Computed values

Formula & Symmetry & Theory & Remark & Onset of direct absorption at 1 per μm [eV] & Theoretical onset above band gap [eV] & Onset of direct absorption at 10 per μm [eV] & Direct absorption at 589 nm [per μm] & Efficiency of an ideal solar cell 0.5 μm thick by direct absorption [%] \\
\hline
Bi₁₄CrO₂₄ & P1 & r2SCAN shifted to the HSE06 gap & - & 3.24 & 0.02 & 3.33 & 0.00 & 2.6 \\
Nd(OH)3 & P63/m & r2SCAN shifted to the HSE06 gap & 4f levels left out & 5.47 & 0.06 & 6.53 & 0.00 & 0.0 \\